First-principles data

Heusler FeCo2Ge (+1% equibiaxial strain in (001)) was studied in DFT-PBEsol (remark: doubtful: the average over energy may be far from the value at the Fermi level itself, and can even change the other way), where its density of electronic states g(E) within roughly 0.2 eV on either side of the Fermi level equals 1.204 states/eV per atom. PbTi2NbO6 (Fm-3m) (at 8 GPa) was studied in DFT-PBEsol, where its density of electronic states g(E) within roughly 0.2 eV on either side of the Fermi level equals 0.348 states/eV per atom, its spin polarization P close to the Fermi level equals 45.81 % and its max. atomic spin moment ms equals 1.818 μB. Pt2Ni2AgRu3 (I4mm) was studied in DFT (LDA), where its density of electronic states g(E) within roughly 0.2 eV on either side of the Fermi level equals 1.570 states/eV per atom. Within WC, MgGe2 (R-3m, No. 166) is found to have a density of electronic states g(E) within roughly 0.2 eV on either side of the Fermi level of 0.268 states/eV per atom and an average Fermi velocity of 7.870 10⁵ m/s. FeCoSi (P3m1, No. 156) (+2% equibiaxial strain in (11-20)) was studied in DFT-HSE06, where its density of electronic states g(E) within roughly 0.2 eV on either side of the Fermi level equals 0.236 states/eV per atom, its spin polarization P close to the Fermi level equals 16.14 % and its max. atomic spin moment ms equals 3.041 μB. Within DFT-PBEsol, CdZr2Mo (P4/mmm, No. 123) is found to have a density of electronic states g(E) within roughly 0.2 eV on either side of the Fermi level of 0.840 states/eV per atom. CSi4 (I4_1/amd, No. 141) was studied in vdW-DF3-opt2, where its density of electronic states g(E) within roughly 0.2 eV on either side of the Fermi level equals 0.097 states/eV per atom. ruthenium(IV) oxide (C2/m, No. 12) was studied in DFT-r2SCAN, where its density of electronic states g(E) within roughly 0.2 eV on either side of the Fermi level equals 0.507 states/eV per atom. Cu5Pt3 (P4/mmm) was studied in DFT-PBEsol, where its density of electronic states g(E) within roughly 0.2 eV on either side of the Fermi level equals 0.607 states/eV per atom. Ca3RhCu (P2_1/m, No. 11) (+1.6% equibiaxial strain in (100)) was studied in AM05 (remark: doubtful), where its density of electronic states g(E) within roughly 0.2 eV on either side of the Fermi level equals 0.358 states/eV per atom. ZrAu4 (I4/m, No. 87) (+1% equibiaxial strain in (001)) was studied in r2SCAN+SOC, where its density of electronic states g(E) within roughly 0.2 eV on either side of the Fermi level equals 0.343 states/eV per atom, its E_strained − E_unstrained equals 0.947 meV per atom and its average in-plane stress (tensile positive) equals 0.878 GPa. Pt4NiCu3 (P4/mmm, No. 123) ([100] axis strained uniaxially by +1.5%) was studied in DFT-r2SCAN, where its density of electronic states g(E) within roughly 0.2 eV on either side of the Fermi level equals 0.638 states/eV per atom, its spin polarization P close to the Fermi level equals -32.69 %, its max. atomic spin moment ms equals 1.115 μB, its E_strained − E_unstrained equals 1.174 meV per atom and its uniaxial stress (tension positive) equals 2.132 GPa. FeRh2Pt3 (P3m1, No. 156) was studied in optPBE-vdW, where its density of electronic states g(E) within roughly 0.2 eV on either side of the Fermi level equals 1.415 states/eV per atom, its spin polarization P close to the Fermi level equals 3.20 % and its max. atomic spin moment ms equals 2.707 μB. TiMnRh2 (P4/mmm) was studied in DFT (LDA) (remark: not the ground state; doubtful: it relaxed to a cell whose proportions differ from the given one's by over 8%), where its density of electronic states g(E) within roughly 0.2 eV on either side of the Fermi level equals 1.014 states/eV per atom, its average Fermi velocity equals 3.706 10⁵ m/s, its spin polarization P close to the Fermi level equals -31.52 %, its max. atomic spin moment ms equals 2.550 μB, its magnetocrystalline anisotropy energy E_MCA (positive favors an easy axis) equals -0.057 meV per atom and its Ku equals -0.694 MJ/m³. ScTa6Nb2 (P-3m1) (+2% uniaxial strain along [11-20]) was studied in TM, where its density of electronic states g(E) within roughly 0.2 eV on either side of the Fermi level equals 1.207 states/eV per atom. Within DFT-PBEsol, TaPd3 (Pmmn, No. 59) (lattice fixed to that of TaNi3) is found to have a density of electronic states g(E) within roughly 0.2 eV on either side of the Fermi level of 0.419 states/eV per atom, a VRH shear modulus G of 193.3 GPa, a Young's modulus (Voigt–Reuss–Hill average) of 527.1 GPa, a νH of 0.363, a polycrystalline P-wave velocity of 7.180 km/s and a vt (polycrystal) of 3.326 km/s.